Simulation summary

HISS gives the (010) GaZn3Cu surface (Cmcm, No. 63) (17.2 Å thick film) an E_vac − E_F of 4.00 eV.
DFT-PBEsol gives the (110) ordered Hf0.25Zr0.25Ti0.5N surface (P4mm, No. 99) (6.6 Å thick film) an E_vac − E_F of 2.53 eV.
DFT-r2SCAN gives the (100) PdSr2 surface (I4/mcm, No. 140) (7.4 Å thick film) an E_vac − E_F of 2.51 eV.
WC predicts that the (100) surface of CaAuAl (P4/nmm) (19.3 Å film) has an E_vac − E_F of 3.58 eV.
r²SCAN+SOC predicts that the (010) BiPd2Ca2 surface (C2/c, No. 15) (11.3 Å thick film) has an E_vac − E_F of 3.51 eV.
DFT-PBEsol predicts that a (110)-oriented film of AlTi4Sb (with a thickness of about 10 Å, orientation given in the ordered crystal's own axes) has an E_vac − E_F of 3.07 eV.
mBEEF gives a (001)-oriented film of AuTa4 (~11 Å thick ({110} of the parent cubic lattice)) an E_vac − E_F of 4.81 eV.
r²SCAN+SOC predicts that the (10-10) Rh3ZrY2 surface (P-3m1, No. 164) (4.1 Å thick film) (remark: doubtful) has an E_vac − E_F of 3.00 eV.
HISS predicts that the (11-20) GaYGe surface (P3m1, No. 156) (10.3 Å thick film) (remark: doubtful: the cell's symmetry or starting geometry may have kept it from a lower structure) has an E_vac − E_F of 4.17 eV.
DFT-r2SCAN predicts that the (110) AlAg4 surface (I4/m, No. 87) (9.0 Å thick film) (remark: doubtful) has an E_vac − E_F of 4.01 eV.
DFT-HSE06 predicts that the (110) Ir8Ru surface (I4/mmm, No. 139) (5.7 Å thick film) has an E_vac − E_F of 5.38 eV.
DFT (LDA) gives the (010) ZrSb surface (Cmcm, No. 63) (5.2 Å thick film) an E_vac − E_F of 4.75 eV.
DFT-PBEsol predicts that the (11-20) SnTaSe2 surface (P6_3/mmc, No. 194) (6.8 Å thick film) has an E_vac − E_F of 4.35 eV.
DFT-PBEsol gives the (100) surface of GeSiC (I-4m2) (10.0 Å film) (remark: doubtful) an E_vac − E_F of 4.54 eV.
DFT-PBEsol gives the (101) surface of Nb4GaGe (P4/mcc) (4.0 Å film) an E_vac − E_F of 4.35 eV.
DFT-PBEsol gives the (010) Pd2Mg surface (Pnma, No. 62) (8.2 Å thick film) an E_vac − E_F of 4.27 eV.
DFT-PBEsol gives the (110) Al4Cu5 surface (I4/mmm, No. 139) (5.6 Å thick film) (remark: doubtful: the k-mesh, or the interpolation on it, may be too coarse) an E_vac − E_F of 4.44 eV.
HSEsol predicts that the (001) Ti6C2O surface (P4_2/mnm, No. 136) (4.6 Å thick film) has an E_vac − E_F of 3.63 eV.
DFT-PBEsol predicts that the (001) CoRh4V4 surface (I4/mmm, No. 139) (3.6 Å thick film) has an E_vac − E_F of 4.56 eV.
PBEsol+D3 predicts that an isolated sheet of ZnSnO3 (zinc tin trioxide) (R3m, No. 160) (2 layers thick) (remark: doubtful) has an E_vac − E_F of 5.46 eV.
DFT-HSE06 gives the (100) AlSr2O4 surface (I4/mmm, No. 139) (9.4 Å thick film) an E_vac − E_F of 5.48 eV.
DFT-HSE06 gives the (110) Ir2Sc3Mg surface (P4/mmm, No. 123) (8.8 Å thick film) an E_vac − E_F of 3.73 eV.
vdW-DF3-opt2 gives the (010) surface of Sc2Ru3Al (Cmmm) (19.7 Å film) an E_vac − E_F of 4.40 eV.
DFT-HSE06 predicts that the (110) surface of Pt5In2 (Cccm) (11.9 Å film) has an E_vac − E_F of 4.80 eV.